## tetragonal B2Ru5TaZr2 in P4/mbm
r²SCAN results
interband ε2 at 3 eV: 28
interband ε2 at 5 eV: 16

## orthorhombic AuEr2 in Pnma
r²SCAN results
interband ε2 at 3 eV: 9.1
interband ε2 at 5 eV: 5.8

## tetragonal CrHfN in P4/nmm
r²SCAN results
interband ε2 at 0.5 eV: 35
interband ε2 at 0.75 eV: 23
interband ε2 at 1 eV: 25
interband ε2 at 1.25 eV: 23
interband ε2 at 1.5 eV: 15
interband ε2 at 2 eV: 18

## La2YRh4Ga3 in P-4m2
r²SCAN results
interband ε2 at 3 eV: 17
interband ε2 at 5 eV: 6.4